DFT results

According to ωB97M-V//r2SCAN+rVV10, the reaction O-H* + Hf(MeCp)2Me(OMe) → O-Hf(MeCp)2(OMe)* + CH4 (Hf(MeCp)2Me(OMe) = methoxo(methyl)bis(methylcyclopentadienyl)hafnium) at a full inhibitor layer of butylphosphonic acid (bound by BuPO3H2 + OH* → PC4H10O3* + H2O; 3.3 per nm²) on non-crystalline HfO2 with 6.7 surface OH groups per square nanometer (supercell area of 1.19 nm²) (remark: not checked against measurements; a spectator ligand has slipped on or left its metal; one patch of a glass that a learned potential made) has an adsorbed-product state energy with respect to the isolated reactants of -0.02 eV.
At the HSE06 level, Ge on Hf's site in HfSiO4 (I41/amd) (charge -1, spin 1/2, about C2v symmetry, nucleus: Si with 4 O at 1.62 to 1.63 Å, 3.7 Å from the atom with the most spin, mean of 2 alike) (remark: this charge is never the stable one; the isotropic part lacks core polarization) shows an isotropic part of the ²⁹Si hyperfine tensor of -13.1 MHz and a ²⁹Si anisotropic hyperfine parameter b (with A∥ = a + 2b) of -1.55 MHz.
According to ωB97M-V//r2SCAN+rVV10, MgCp2 adsorbed on fluorinated α-Al2O3(0001), with 15.3 bridging F per nm² (undissociated, 0.73 molecules/nm²) (remark: not checked against measurements) has a ΔE_ads (negative means binding) of -0.45 eV.
At the r2SCAN + Kubo-Greenwood on PBEsol geometries level, randomly placed Cl atoms on N sites in Mo2N (I41/amd) (12.0 defects per 100 lattice sites, i.e. 36% of the N sublattice, static lattice, directionally averaged) (remark: not checked against measurements; the perfect host distorts too; even the perfect host changes shape in PBEsol, so it may not keep this structure; the lattice partly rebuilt itself on relaxing; a cell changed shape, which a film might not allow; not fully relaxed) shows a ρ_res of 159 μΩ-cm and a ρ_res/c (c = defect concentration) of 13 μΩ cm per % of sites.
According to HSE06-D3(BJ) on r2SCAN+rVV10 geometries, one Br atom on free-standing monolayer h-BN with a divacancy (remark: barely checked against measurements) has an E(host) + E(free atom) − E(host + atom) at the lowest-energy site of 3.72 eV, an energy relative to ½ Br2 (at its deepest site) of -2.57 eV and an energy relative to an adatom on the pristine sheet (at its deepest site) of -3.29 eV.
At the ωB97X-D3(BJ) level, gaseous Cu(OAc)⁺ (doublet, cation of: (acetato)copper) shows a stockholder (Hirshfeld) charge on Cu of 0.92 e, a Hirshfeld charge on the acetato ligand of 0.08 e, a net Hirshfeld spin population at the Cu site of 0.44 and a Hirshfeld spin population on the acetato ligand of 0.56.
According to rev-vdW-DF2 on r2SCAN+rVV10 geometries, single cesium adatom on suspended monolayer MoS2 (1H polytype) without defects (remark: the same calculation in r2SCAN+rVV10 missed its lab check) has a depth of the deepest binding site below the free-atom energy (positive if bound) of 1.84 eV and an energy at the penetration transition state, referenced to the free atom of 11.56 eV.
At the DD-r2SCAN + one-dimensional multiphonon theory with HSE06 coupling level, an In-site vacancy in InGaZnO4 (P2/m) (ordered-cation cell, In site, coordination number 6 (O), d_avg = 2.19 Å, M = 1 μB (q = -2), M = 0 μB (q = -3)) (remark: from an extrapolated curve; near or past the s-wave limit, so it only shows fast capture; such values missed their lab check badly, and real capture can be far faster) shows a hole trapping cross-section at 300 K, direct multiphonon mechanism, trap charge -3 before capture of 6.1e-16 cm².
At the PBEsol level, an Ag adatom on Mo(110) (remark: the same calculation in r2SCAN+rVV10 missed its lab check on metal adatoms) shows an adatom adsorption energy, E_ads = E(slab+atom) − E(slab) − E(atom) of -3.031 eV.
According to rev-vdW-DF2//r2SCAN+rVV10, the reaction [C4H3N]H* + HfCp(NMe2)3 → [C4H3N]Hf(C5H5)(NMe2)2* + HNMe2 (HfCp(NMe2)3 = (cyclopentadienyl)tris(dimethylamido)hafnium) at a full inhibitor layer of pyrrole (bound by pyrrole → C4H4N* + ½ H2; 4.7 per nm²) on bare tungsten(110) (supercell area of 1.48 nm²) (remark: not checked against measurements; an unconfirmed saddle) has an apparent activation energy relative to the separated reactants of 0.64 eV and an Ea from the adsorbed state of 1.57 eV.
At the r2SCAN-D4//ωB97X-D3(BJ) level, gaseous Mo(NtBu)Me2 (name: (tert-butylimido)dimethylmolybdenum) (remark: the singlet is spin-contaminated, so the true gap may differ much) shows an electronic energy of the singlet state with respect to the triplet state of 0.27 eV.
At the HSE06 level, a vacancy of Ga next to a vacancy of N in wurtzite GaN (P63mc) (net spin 1 μB at charge -1 and 0 μB at charge -2) shows a trap level Et − Ev (−1/−2) of 1.81 eV and a trap depth Ec − Et (−1/−2) of 1.40 eV.
At the HSE06 on r2SCAN+rVV10 geometries level, a 2D In2S3 monolayer of the α-In2Se3 structure type (under -1% biaxial strain, relaxed from a polar initial structure, fourfold-coordinated metal at the bottom and sixfold-coordinated metal on top) (remark: not checked against measurements; another form is lower than the polar one) shows a valence band edge position EV relative to E_vac above the slab (at 0.21 of the path from Γ to M) of -7.699 eV and a conduction band minimum at Γ relative to the top vacuum level of -5.586 eV.
At the RPBE + dilute-defect thermodynamics level, Rh2Si (Pnma) (Si-rich by 0.2 at.%) (remark: the same calculation in r2SCAN missed its lab check on diffusion in compounds; a lower path may exist) shows an apparent activation energy of b-axis diffusion at 300 °C, Si vacancy mechanism, formation plus migration of 5.76 eV, an Ea = E_f + Em for diffusion along [010] mediated by Rh antisite-vacancy pairs at 300 °C, effective value of 9.12 eV and a total effective activation energy along b for diffusion by vacancy pairs (divacancies) at 300 °C, formation plus migration of 4.40 eV.
According to transition-state theory with Eckart tunneling on PW6B95-D3(BJ)//ωB97X-D3(BJ), the vapor-phase conversion of Co(CO)2(NO) into Co(SiH3)2(CO)2(NO) via Si2H6 oxidative addition (remark: the same calculation in ωB97M-V missed its lab check on rates; spin-contaminated; overstated, as the saddle lies below the reactants; may be far slower at low pressure) has a log₁₀ of the second-order rate constant (cm³ molecule⁻¹ s⁻¹) in the infinite-pressure limit at 100 °C of -14.9, a log₁₀ of the second-order rate constant (cm³ molecule⁻¹ s⁻¹) in the infinite-pressure limit at 200 °C of -15.1, a log₁₀ of the second-order rate constant (cm³ molecule⁻¹ s⁻¹) in the infinite-pressure limit at 300 °C of -15.2 and a log₁₀ of the second-order rate constant (cm³ molecule⁻¹ s⁻¹) in the infinite-pressure limit at 400 °C of -15.2.
At the PBEsol level, Au lattice diffusion in face-centred cubic Cu (remark: the same calculation in r2SCAN missed its lab check) shows an energy of substitutional Au above the most favourable Au configuration there of 0.00 eV and an energy of the Au–vacancy complex on Cu sites above the most stable Au configuration there of 1.10 eV.
According to ωB97M-V/SMD//B3LYP-D4, the aqueous cleavage of the Si-O bond of SiF3-OSi(OH)3 (a cluster model of SiO2) by HF with acetic acid (3 further explicit waters, etchant at 1 mol/L, its parts already together, associative path) (remark: this method missed its lab check) has a gas-phase electronic contribution to ΔG‡ at 25 °C of 8.1 kJ/mol, a ΔΔG‡_solv (continuum model, 25 °C) of -51.8 kJ/mol, a ZPE contribution to ΔG‡ at 25 °C of 6.4 kJ/mol, a thermal enthalpy contribution to the Gibbs free energy of activation at 25 °C of -2.3 kJ/mol and a −TΔS‡ at 25 °C of 64.8 kJ/mol.
According to r²SCAN, Si (Fd-3m) (tensile loading in the [110] direction, uniaxial stress state) has an effective elastic modulus of the slowest sound wave at tensile strain ε = 20% of 9.0 GPa.
According to LAK on r2SCAN geometries, an O atom (bonded to 2 In, 1 Ga and 1 Zn at 1.85 to 2.25 Å) in a-In–Ga–Zn–O with cation ratio In:Ga:Zn = 4:2:3 (no defects, quench #5) (remark: such values missed their lab check; a learned potential made the glass) has a C_Q (e²qQ/h) of ¹⁷O of -1.90 MHz.
According to rev-vdW-DF2, HCl adsorbed on Al/Ni-terminated NiAl(110) (remark: this method missed its lab check on binding energies) has a Gibbs free energy change on adsorption (harmonic) at 200 °C and 10 Pa of 0.70 eV, a Gibbs free energy change on adsorption (harmonic) at 300 °C and 10 Pa of 0.89 eV and a Gibbs free energy change on adsorption (harmonic) at 400 °C and 10 Pa of 1.08 eV.
According to LDA, the tetragonal (P42/nmc) phase of HfO2 doped with Ca on 6.25% of cation sites, with 3.12% of the O sites vacant for charge compensation (in-plane lattice fixed to the polar phase's (111) plane at 0% biaxial strain, most stable orientation of this phase, one Hf30Ca2O62 special quasirandom structure) (remark: not checked against measurements; the tetragonal cell is distorted, and is tetragonal only on average) has an average high-frequency dielectric constant ε∞ of 5.04.
At the RPBE//r2SCAN+rVV10 level, the reaction SiH2* → SiH* + H* (decomposition of an adsorbed fragment; the group's H moves to a surface Ge atom that is bonded to its site) bridging neighbouring atoms of two dimers in one row (Ge and Ge) on otherwise clean Ge(001)-2×1 (2.56 nm² cell) (remark: not checked against measurements) shows an energy of the products relative to the reactants of 0.50 eV and a reaction energy to the product, at the best site found of -0.06 eV.
According to PBE0-D3(BJ), gaseous HfH (remark: spin-orbit coupling is treated only roughly) has a r(Hf-H) between the central atom and the ligand of 1.816 Å, an IAO atomic charge at the Hf centre of 0.33 e and a QTAIM charge on the central Hf of 0.56 e.
According to RPBE + harmonic transition-state theory on rescaled rev-vdW-DF2 geometries and vibrations, inward diffusion of H at the Rh(111) surface (1.8 H atoms/nm², from its most stable site up to 2.15 Å deep to that 2.15 to 4.3 Å deep, no tunneling) has a log10 of the rate coefficient in 1/s at 200 °C of 6.5, a log10 of the rate coefficient in 1/s at 300 °C of 7.6 and a log10 of the rate coefficient in 1/s at 400 °C of 8.4.
At the LAK on r2SCAN geometries level, an In atom (bonded to 6 O; 3.14 Å from the defect) at interstitial H (charge +1; as a hydroxyl; nearest metals In at 2.5 Å, In at 2.6 Å, In at 2.6 Å, In at 2.9 Å and In at 3.1 Å) in a-In–Ga–Zn–O with cation ratio In:Ga:Zn = 10:1:1 (remark: such values missed their lab check, which had only other elements; a learned potential made the glass) shows an indium-115 quadrupolar coupling C_Q of 217 MHz.
At the r²SCAN level, the antiphase boundary on (110) in ZnSe (F-43m) (after lateral sliding from ideal registry, at +3% strain along the plane normal, accounting for work done against the constant tensile load) (remark: not checked against measurements) shows a planar fault energy of 1887 mJ/m².
At the ωB97M-V/SMD//B3LYP-D4 with no outer waters level, [Ca(H2PO4)(H2O)7]⁺ dissolved in water (dodecahedral, singlet, ligand bound by 1 phosphoryl O, protonated at phosphoryl O ×2; ligand, in any protonation state: phosphate) shows a Wiberg bond order from Ca to the ligand's phosphoryl O of 0.06, a min. Ca–O(aqua) Wiberg bond order (WBO) of 0.04 and a max. WBI(Ca–OH2) of 0.06.
According to r2SCAN+rVV10, (Pb, F) co-doped rutile TiO2 with 1 Pb replacing Ti and 2 F replacing O in 8 formula units (lowest-energy ordering found, stress-free Imm2 structure) (remark: not checked against measurements) has an effective coordination number of Pb of 5.5, a greatest distance of any Pb atom from its ideal site of 0.46 Å, a greatest distance of any O atom from its ideal site of 0.50 Å and a greatest distance of any F atom from its ideal site of 0.34 Å.
According to HSE06 on r2SCAN geometries, an O atom (bonded to 2 In and 2 Zn; 3.49 Å from the defect) at an O vacancy (charge +2; the missing O was bonded to 3 In; nearest metals In at 2.3 Å, In at 2.5 Å, In at 3.0 Å, In at 3.2 Å and In at 3.3 Å) in a-In–Ga–Zn–O with cation ratio In:Ga:Zn = 5:1:6 (remark: such values missed their lab check; a learned potential made the glass; includes a lasting rearrangement of the glass) has a C_Q (e²qQ/h) of ¹⁷O of -1.78 MHz.
According to r2SCAN + Landauer transport, interstitial O at the (10 -6 -4 1)/(8 -6 -2 -9) asymmetric grain boundary (70°) of hcp Ru (137 sites prescreened with a machine-learned potential, this one at rank 56 from the most stable, 0.99 solute atoms per square nanometre) (remark: this method missed its lab check on pure metals' clean boundaries) has a solute-induced increase in specific grain boundary resistance of 0.133 fΩ m², an ASR (area-specific resistance) of 0.893 fΩ m², an average electron reflection coefficient, incident from the (10 -6 -4 1) grain of 55.8 %, an average electron reflection coefficient, incident from the (8 -6 -2 -9) grain of 61.1 % and a Landauer conductance per unit area of 0.6551 ×10¹⁵ S/m².
According to r²SCAN, Zn substituting for Al at the (101)[010] symmetric tilt grain boundary in θ-CuAl2 (substituting for Al 2.4 Å from the boundary plane, one solute atom per 0.92 nm²) (remark: not checked against measurements; a lower structure of the clean boundary exists) has an E_seg vs. substitutional solute in bulk CuAl2 (E_seg < 0: segregation favored) of -0.08 eV.
At the r2SCAN+rVV10 level, pseudomorphic Fe on graphene (remark: this method missed its lab check on wetting) shows an incremental formation energy per atom of layer 1 vs. unstrained bulk metal (negative values indicate wetting) of 1.65 eV, an incremental formation energy per atom of layer 2 vs. unstrained bulk metal of 0.16 eV, an incremental formation energy per atom of layer 3 vs. unstrained bulk metal of 0.12 eV, a γ(1 ML/substrate) − γ(bare substrate), with μ_metal = E_bulk of 5.08 J m⁻² and an energy released per atom on forming the first monolayer from free gas-phase atoms (positive if exothermic) of 3.23 eV.